r2SCAN+SOC run on (101̄0)-oriented TaYN₂ surface [No. 166], slab thickness = 3.7 Å finished: work function Φ = 3.5 eV
PBEsol run on Ga₃Ag₃Mg, (101̄1)-cut slab, around 13 Å in thickness, indices relative to the ordered structure's axes, outermost Ag exchanged for Zn finished: work function Φ = 4.2 eV
PBEsol run on (001)-oriented InMgCa₃ surface [No. 63], slab thickness = 5.4 Å finished: work function Φ = 2.9 eV
PBEsol+SOC run on (110)-oriented zirconium surface [No. 225], slab thickness = 11.0 Å finished: work function Φ = 3.3 eV; vs experiment: Zr (P63/mmc): work function 3.93 eV (mean of literature values)